DFT results

Compound	Symmetry	Method	Result
F7 Li4 Ni2 O1	Cm, no. 8	r2SCAN+U	hull distance 81 meV/atom; density 3.44 g cm⁻³
Pt2 Y2 Zn1	Immm, no. 71	r2SCAN meta-GGA	spectral width of the indefinite-permittivity range 0.00 eV; average interband contribution to Im(ε) in the 800–2500 nm range 31
Cu1 K1 Se1	P63/mmc, no. 194	r2SCAN meta-GGA	modulus of rigidity (G) 25.4 GPa; Young's modulus of elasticity 62.8 GPa; Poisson ratio 0.24; density 4.18 g cm⁻³; inverse volume compressibility 36.2 GPa; universal anisotropy 0.85
Ca2 Ge2 Mg1 O7	P-421m, no. 113	r2SCAN meta-GGA	energy offset between the first and second valence bands 0.00 eV